DFT results

Q: What does HSE06 give for an O vacancy near the interface of amorphous La2O3 on amorphous SiO2 (1.8 Å into the amorphous La2O3 from interface 1, total charge 0, reaction: the O vacancy + H2 → 2 H on its cations) (remark: one path at one site in one model; not checked against measurements)?
A: The energy of the reaction-path starting point relative to the neutral site and H$_2$ at infinite separation is 0.31 eV.

Task: estimate the r2SCAN+rVV10 result for regular network Hf-O bond near the interface of a-InGaZnO$_4$ with an a-HfO$_2$ overlayer (2.4 Å into the amorphous HfO2 from interface 1, total charge 0, reaction: among the atoms of Hf-O + H2, a step that breaks O-H, Hf-H, Hf-O, Hf-H, Hf-O, Hf-O, Hf-O and Hf-O and forms Zn-O, O-Hf, O-H, Hf-O, Hf-O, Hf-O and O-H) (remark: one path at one site in one model; an end point may not be fully relaxed; not checked against measurements).
Answer: energy of the reaction-path starting point relative to the neutral site and H$_2$ at infinite separation 1.22 eV

Q: What does r2SCAN+rVV10 give for regular network Ga-O bond near the interface of a-InGaZn$_4$O$_7$ with an a-HfO$_2$ overlayer (2.1 Å into the amorphous InGaZn4O7 from interface 1, total charge 0, reaction: Ga-O + H2 → Ga-H + H-O) (remark: one path at one site in one model; not checked against measurements)?
A: The energy of the reaction-path starting point relative to the neutral site and H$_2$ at infinite separation is 0.98 eV and the transition-state energy relative to the isolated neutral site and gas-phase H$_2$ is 1.23 eV.

Task: estimate the HISS result for near-interface oxygen vacancy in a-Al$_2$O$_3$/a-In$_3$GaZn$_2$O$_8$ (0.4 Å into the amorphous In3GaZn2O8 from interface 1, total charge 0, reaction: the O vacancy + H2 → 2 H on its cations) (remark: one path at one site in one model; not checked against measurements).
Answer: energy of the reaction-path starting point relative to the neutral site and H$_2$ at infinite separation 0.34 eV, transition-state energy relative to the isolated neutral site and gas-phase H$_2$ 1.30 eV and final-state energy on the reaction path, measured from the unreacted neutral site and isolated H$_2$ -0.36 eV